According to LDA, tetragonal Au$_3$Zn$_2$ (I4/mmm, No. 139) (remark: doubtful: it includes the strain energy of another functional's geometry) has a heat of formation of -0.2 eV per atom.
According to rVV10, hexagonal MoAlB$_4$ (P6/mmm, No. 191) (remark: doubtful: it includes the strain energy of another functional's geometry) has a heat of formation of -0.1 eV per atom.
At the MACE-MPA-0 (machine-learned potential) level, tetragonal TaNbWMo (I4/mmm, No. 139) shows a heat of formation of -0.1 eV per atom.
According to r2SCAN+D3(BJ), monoclinic Ca$_2$HfZrO$_6$ (C2/m, No. 12) has a heat of formation of -3.6 eV per atom.
At the PBEsol level, tetragonal CsMgAgTe$_2$ (I$\bar{4}$m2, No. 119) shows a heat of formation of -0.8 eV per atom.
At the RPA@r2SCAN level, Ti2Nb3Fe (R-3m) shows a heat of formation of 0.1 eV per atom.
At the rev-vdW-DF2 level, Ti4Pt4Ge3Si (Pmm2) (remark: doubtful: it includes the strain energy of another functional's geometry) shows a heat of formation of -0.9 eV per atom.
At the RPA@r2SCAN level, rhombohedral CuSnGe$_2$O$_6$ (R3, No. 146) shows a heat of formation of -1.4 eV per atom.